Calculated properties

HSE06 run on an O vacancy with 2 N in place of 2 O beside it near the interface of amorphous HfO2 on amorphous In2O3, 0.6 Å into the amorphous In2O3 from interface 1 (remark: one site in one model; one charge is only metastable; the glass itself may hold the carrier; a nearby site is lower; a lower state of another sort isn't counted; includes a wider rearrangement of the stack; an unsure charge correction; this method missed its lab check) finished: transition level above valence band of amorphous In2O3 (+5/+4) = 2.84 eV